First-principles data

Calculations on selenium on the oxygen site in α-quartz SiO₂ (spin state with total moment 1 μB for defect charge -1 and 0 μB for defect charge -2, metastable form of the defect at charge -2) with DD-r2SCAN (remark: one charge is never the lowest (negative U); it has rearranged away from the named sites; one vibration describes it poorly; such barriers missed their lab check, and real ones can be far lower) yield an Eb,n (classical, CC diagram, q = -1 before capture) of 0.35 eV and a Marcus electron-capture barrier, q = -1 of 0.23 eV.
With DFT-HSE06, we obtain for an oxygen vacancy adjacent to niobium on the hafnium site in m-HfO₂ (O site, CN = 4 (Hf), d_avg = 2.20 Å, M = 1 μB (q = -2), 2 μB (q = -3), metastable at q = -3) (remark: one charge would lose its carrier to a band; such barriers missed their lab check, and real ones can be far lower) an Eb,n (classical, CC diagram, q = -2 before capture) of 0.20 eV.
Calculations on yttrium on a lattice site in diamond cubic Si (total spin moment of 0 μB in the +1 charge state and 1 μB in the 0 charge state) with DD-r2SCAN (remark: such barriers missed their lab check, and real ones can be far lower) yield a classical thermal barrier for hole capture from the 1D configuration-coordinate model, starting charge state 0 of 0.00 eV.
With HISS, we obtain for an interstitial nitrogen atom in β-Ga₂O₃ (space group C2/m, #12) (total spin moment of 1 μB in the +4 charge state and 0 μB in the +3 charge state) (remark: the same atoms are lower as another defect; such barriers missed their lab check, and real ones can be far lower) an Eb,n (classical, CC diagram, q = +4 before capture) of 0.68 eV and a Marcus electron-capture barrier, q = +4 of 0.60 eV.
With DD-r2SCAN, we obtain for a silicon–nitrogen divacancy in β-Si₃N₄ (N site, CN = 3 (Si), d_avg = 1.73 Å, M = 0 μB (q = -1), 1 μB (q = -2), metastable at q = -1) (remark: a lower electronic state was found; one charge is never the lowest (negative U); such barriers missed their lab check, and real ones can be far lower) a classical thermal barrier for hole capture from the 1D configuration-coordinate model, starting charge state -2 of 0.13 eV and a nonradiative hole capture barrier in the Marcus approximation, charge state -2 before capture of 0.07 eV.
Calculations on a vacancy of Zr in monoclinic ZrO2 (space group P21/c) (net spin 1 μB at charge -3 and 0 μB at charge -4) with DD-r2SCAN (remark: one charge is never the lowest (negative U); the carrier changes its orbital on the way; such barriers missed their lab check, and real ones can be far lower) yield an Eb,n (classical, CC diagram, q = -3 before capture) of 0.69 eV and a Marcus electron-capture barrier, q = -3 of 0.80 eV.
Calculations on iridium on the gallium site in wurtzite GaN (space group P6₃mc, #186) (total spin moment of 2 μB in the 0 charge state and 3 μB in the -1 charge state) with HISS (remark: such barriers missed their lab check, and real ones can be far lower) yield an Eb,n (classical, CC diagram, q = 0 before capture) of 0.09 eV, a Marcus electron-capture barrier, q = 0 of 0.09 eV and a nonradiative hole capture barrier in the Marcus approximation, charge state -1 before capture of 1.51 eV.
With DFT-r2SCAN, we obtain for nitrogen on the oxygen site in InGaZnO₄ (space group P2/m, #10) (ordered-cation model, O site with local environment Ga×2, Zn×2, mean 2.03 Å, N↑ − N↓ equivalent to 1 μB at q = 0 and 0 μB at q = -1) (remark: such barriers missed their lab check, and real ones can be far lower) an Eb,n (classical, CC diagram, q = 0 before capture) of 0.06 eV, a Marcus electron-capture barrier, q = 0 of 0.04 eV, a classical thermal barrier for hole capture from the 1D configuration-coordinate model, starting charge state -1 of 0.13 eV and a nonradiative hole capture barrier in the Marcus approximation, charge state -1 before capture of 0.05 eV.